Simulation summary

triclinic Ag18Bi5TaSe18 (space group #1) | HSE06 | computed VBM–CBM gap 0.63 eV
Zn5TeSe4 (space group I-4) | DD-r2SCANH with spin-orbit coupling | computed VBM–CBM gap 2.57 eV
orthorhombic rubidium tetraselenotungstate (space group #62) | DD-r2SCANH with spin-orbit coupling | computed VBM–CBM gap 2.62 eV
AlS (space group R-3m) | HSE06 | computed VBM–CBM gap 2.12 eV